HSE12s run on UPdSb2 (P4/nmm), +1% biaxial strain in the (001) plane finished: net magnetic moment = 0.00 μB per atom